- amorphous indium tin oxide (In:Sn = 5:1 in atomic ratio) with interstitial hydrogen, sample average: HSE06 (relaxed in HSE06) + transition-state theory with r²SCAN prefactors (remark: a learned potential made the glass; the activation energy is too high, to judge by measurements on In-Ga-Zn oxides) activation energy of the defect's diffusivity at charge +1, 100 to 400 °C 1.30 eV
- aminated (001) surface of monoclinic HfO₂ with 3.8 bridging NH₂ and 3.8 bridging OH groups per nm², C atom (bonded to 3 H and C; one of 2 alike) of intact adsorbed iPrOH, surface concentration Γ = 0.95 nm⁻²: PBEsol ΔSCF on r²SCAN+rVV10 geometries (remark: not checked against measurements; the surface is metastable, as it has a lower form) carbon 1s binding-energy shift relative to gas-phase (CH3)2CHOH C bonded to 3 H and C, averaged over 2 such atoms -0.50 eV
- freestanding Hf₀.₅Zr₀.₅O₂ membrane with (111) faces and 5 cation layers, derived from the monoclinic P21/c polymorph, alternate-plane Hf/Zr ordering, N-for-O substitution at 1 × (2 for 3) per 49 Å² of each face: r²SCAN+rVV10 (remark: not checked against measurements) σ_surf along the 7.29 Å cell vector (tension-positive convention) 5.85 N/m, surface stress component perpendicular to the 7.29 Å axis (positive in tension) 1.35 N/m, shear surface stress along the 7.29 Å cell edge (absolute value) 0.26 N/m
- amorphous oxide with a metal composition of In:Ga:Zn = 3:1:2, O atom (bonded to 1 In and 3 Zn; 3.48 Å from the defect) at an O vacancy with one H 3.3 Å away (charge -1; as H on metal; the missing O was bonded to 3 In and 1 Zn; the metals nearest to the vacant site are In at 1.7 Å, In at 2.1 Å, In at 2.5 Å, In at 2.7 Å and Zn at 3.7 Å): r2SCAN (remark: such values missed their lab check; a learned potential made the glass; it may ionize in a larger cell; metals trap two of the electrons, and in HSE06 such forms are almost never as stable as charge +1) ¹⁷O quadrupole coupling constant (C_Q) 2.44 MHz, quadrupolar asymmetry 0.18
- GaN (gallium(III) nitride), Mg-vacancy pair (Mg_{Ga}–V_{Ga}), total spin moment of 3 μB in the -1 charge state and 2 μB in the -2 charge state: DD-r²SCAN (remark: the spin is unsure; the pair isn't bound at some charges; such barriers missed their lab check, and real ones can be far lower) Eb (Marcus), electron capture, q = -1 0.60 eV
- short-circuited TiN(111)/Hf₀.₅Zr₀.₅O₂(001)/TiN(111) capacitor with a polar Pca2_1 film and Ti-terminated electrodes, 8 cation planes thick, ordered alloy, rock-salt TiN strained to fit the film, single domain, polarization counted from cubic fluorite, with Al in place of all the outermost cations and 1/2 O removed for each outermost cation at its top interface, polarized away from the top interface: RPBE on r²SCAN+rVV10 geometries (remark: the same calculation in HSE06 missed its lab check; the film became distorted at an interface) EC − EF at the interface that the polarisation points away from 1.41 eV, EC − EF at the interface that the polarisation points towards 0.30 eV, φBp at the interface where P points from the electrode into the film 2.73 eV, EF − EV at the interface that the polarisation points towards 3.83 eV
- α-cristobalite SiO2(101) with 4.9 single silanols per nm², O atom (in C10H24N3O3W; bonded to O and C) of the adsorbed product of the step O-W(NtBu)2(NMe2)* + O3 → O-W(NtBu)2(NMeCH2-OOOH)* (earlier: W(NtBu)2(NMe2)2 binds at O-H and loses NMe2 as HNMe2), coverage 0.61 per nm²: r²SCAN ΔSCF on r²SCAN+rVV10 geometries (remark: not checked against measurements; the product may have lower forms; less sure, as electrons probably drifted into a level that the hole pulls down) ΔBE(O 1s) vs. O bonded to O in O₃(g) -2.39 eV, O 1s final-state shift with respect to O bound to O in gas-phase O₃ -1.82 eV
- InGaZnO₄ (IGZO) (space group P2/m), vacancy-vacancy pair (V_{O}–V_{O}), Ga and Zn ordered in rows, charge +1, spin 1/2, on the O site with 3 In and 1 Zn at a mean 2.12 Å and the O site with 3 In and 1 Zn at a mean 2.12 Å, about C2h symmetry, nucleus: O with 2 Ga at 1.90 to 1.91 Å and 1 Zn at 1.95 Å, 3.21 Å from the atom with the most spin, mean of 2 alike: r²SCAN on HSE06 geometries (remark: this charge is never the stable one; in a test radical the isotropic part was over 25% off the all-electron value) ¹⁷O Fermi contact term -25.6 MHz, anisotropic part b of the ¹⁷O hyperfine interaction (A∥ = a_iso + 2b) -3.23 MHz
- gas-phase Ti(N(CH₃)₂)4 + H₂O₂ → Ti(N(CH₃)₂)3(OOH) + HN(CH₃)₂: PBE0-D3(BJ)//ωB97X-D3(BJ) (remark: the same calculation in ωB97M-V missed its lab check on activation energies; part of the path wasn't followed, so the barrier may be higher) ΔH‡ (298 K, singlet path, vs. separated reactants) -25.5 kJ/mol
- BAs (boron arsenide) (space group F4̄3m), relaxed [100] tensile loading at a fixed hydrostatic pressure of −2 GPa, stress and strain measured from equilibrium at that pressure: HSE06 on r²SCAN geometries (remark: not checked against measurements) ideal tensile strength (ITS) estimate at the critical strain from r2SCAN 53.1 GPa
- interstitial Ga in a-SiCN:H with 21 at.% H, average of the lowest-energy sites of the cells: PBEsol on r²SCAN geometries (remark: not checked against measurements; the glass is a bond-switching model; the guest binds to a flaw of the glass in some cells) (0/+1) defect level above the top of the valence band 2.22 eV
- HCO adsorbed on N(CH₃)₂-precovered Mo(321) with 3.6 N(CH₃)₂ per nm², A = 1.11 nm²: rev-vdW-DF2 shortest adsorbate-to-substrate C–Mo bond distance 2.11 Å, shortest adsorbate-to-substrate O–Mo bond distance 2.09 Å, C–H bond distance in the adsorbate 1.11 Å, C–O bond distance in the adsorbate 1.43 Å
- 4H-SiC (space group P63mc), Fe on Si's site, on the hexagonal site of Si, net spin 5 μB at charge -1 and 4 μB at charge -2: DD-r²SCAN (remark: such values missed their lab check) structural relaxation energy of the q = -1 state from the atomic positions of the q = -2 state 0.27 eV, dimensionless Huang–Rhys coupling constant S for the defect relaxing in charge state -1 from its charge -2 geometry 2.9, effective vibrational energy ħΩ of the charge -1 state along the -1/-2 configuration coordinate 83 meV, structural relaxation energy of the q = -2 state from the atomic positions of the q = -1 state 0.26 eV, dimensionless Huang–Rhys coupling constant S for the defect relaxing in charge state -2 from its charge -1 geometry 2.9, effective vibrational energy ħΩ of the charge -2 state along the -1/-2 configuration coordinate 82 meV
- rhombohedral lanthanum aluminum oxide, Sc-for-Al substitution (Sc_{Al}), charge 0, atom: O with 1 Al at 1.84 Å, 1 Sc at 2.03 Å and 4 La at 2.49 to 2.97 Å, 2.0 Å from the defect: r2SCAN O Bader charge q (ground state) -1.47 e, Bader charge difference Δq of O (defective minus pristine crystal) 0.08 e
- gas-phase proton-transfer reaction BH₂CH₃ + H₂ → BH₃ + CH₄: PBE0-D3(BJ)//ωB97X-D3(BJ) ΔHr(T = 298 K) 0.8 kJ/mol
- bare Cu₂O(111) surface, surface O atom (bonded to 2 Cu, and to Si of the adsorbate; 0.1 Å above the adsorbate-free surface's top heavy atom) beside reacted Si2H6 (split into SiH3 (on Cu and O) and SiH3 (on Cu)), surface concentration Γ = 0.81 nm⁻²: r²SCAN on r²SCAN+rVV10 geometries (remark: another termination may be more stable; the surface is metastable, as it has a lower form; includes a rearrangement of the slab; other products may be lower) ground-state q_Bader(O) -1.43 e, Bader charge on O in the core-hole state, including the charge of the hole -0.89 e
- NbC (niobium(IV) carbide) (space group Fm3̄m), vacancy-mediated Ag diffusion, replacing niobium, with a niobium-site vacancy as its partner: PBEsol on r²SCAN geometries (remark: not checked against measurements; the ideal crystal is unstable in this method; an upper bound; activation energies built on it missed their lab check) activation energy for migration in three dimensions 3.68 eV, energy of the highest solute–vacancy exchange transition state above the lowest-energy solute–vacancy pair 2.83 eV
- gaseous LaMe, name: methyllanthanum: G0W0@ωB97X-D3(BJ)//ωB97X-D3(BJ) (remark: not checked against measurements) binding energy of the occupied level numbered 1 from the HOMO, degenerate sets counted once 5.5 eV, binding energy of the occupied level numbered 2 from the HOMO, degenerate sets counted once 8.9 eV, binding energy of the occupied level numbered 3 from the HOMO, degenerate sets counted once 13.4 eV, binding energy of the occupied level numbered 4 from the HOMO, degenerate sets counted once 20.9 eV, binding energy of the occupied level numbered 5 from the HOMO, degenerate sets counted once 26.4 eV
- baddeleyite (zirconium oxide), Al-Al pair (Al_{Zr}–Al_{Zr}), charge -1, spin 1/2, about C1 symmetry, nucleus: O with 1 Al at 1.84 Å and 2 Zr at 2.19 to 2.23 Å, 2.4 Å from the atom with the most spin: r²SCAN on HSE06 geometries (remark: this charge is never the stable one) ¹⁷O quadrupole coupling constant -2.66 MHz, integrated spin magnetization in the atom's Voronoi volume 0.206 electrons
- AlAs (aluminum arsenide), Cu-for-Al substitution (Cu_{Al}), in the q = -2 charge state: HSE06 (partly with r²SCAN force constants) + T-matrix (remark: not checked against measurements; the defect's scattering is probably a little low; a charged defect's resonance can depend on the cell's size) ν_res, lowest resonant scattering frequency of phonons, sharp or broad, from phase shifts 2.2 THz
- theta-aluminium oxide, C-vacancy pair (C_{O}–V_{O}), lowest-energy state along the hop path: r2SCAN (remark: a rival form or path lies close; not checked against measurements) defect relaxation volume in charge state -2 at EF = E_VBM 8.7 Å3, V_rel (q = -2, EF = CBM) -5.7 Å3
- the reaction Cu(dmap)2* → Cu(CH3N(CH3)CH2CH(CH2)O)(dmap)* + H* on Al-terminated θ-CuAl2(001) precovered with 2.7 C2H5 per nm², 1.83 nm² cell, dmap: 1-dimethylamino-2-propoxide: rev-vdW-DF2 (remark: this method missed its lab check on clean surfaces' barriers; the surface itself rearranges; an adsorbed state may be short-lived) forward barrier Ea,fwd, referenced to the adsorbed reactant 1.55 eV
- Si (silicon), Ag-H pair (Ag_{Si}–Hᵢ), charge 0, spin 1, about C3v symmetry, nucleus: Si with 4 Si at 2.34 to 2.36 Å, 3.71 Å from the atom with the most spin, mean of 9 alike: PBEsol on HSE06 geometries (remark: not fully relaxed) integrated spin magnetization in the atom's Voronoi volume 0.029 electrons
- Si3N4 on the polar faces of Al0.25Ga0.75N, N atom (bonded to 2 H at 1.03 to 1.04 Å, 1 Si at 1.79 Å and 1 Ga at 1.99 Å; bonded to the added H; 1.2 Å into the amorphous Si3N4 from the interface at the metal face (0001) of Al0.25Ga0.75N) at interstitial H (charge +1; 1.8 Å into the amorphous Si3N4 from the interface at the metal face (0001) of Al0.25Ga0.75N) in a stack: r²SCAN ΔSCF on HSE06 geometries (remark: atoms' shifts narrowly missed their lab check; one small model of the interface; includes a wider rearrangement of the stack; a bond of the stack has broken; includes this model's interface dipole; not converged with the cell's size) N 1s binding energy shift referenced to the average in the interior of defect-free Al₀.₂₅Ga₀.₇₅N 1.74 eV